Computed values

## H adatom on Al/Rh-terminated RhAl(110) with 3.0 AlCl per nm² preadsorbed, lateral cell area: 1.01 nm²
rev-vdW-DF2 results
remark: the search may have missed a lower arrangement of the layer
shortest H–Rh bond length between adsorbate and surface: 1.83 Å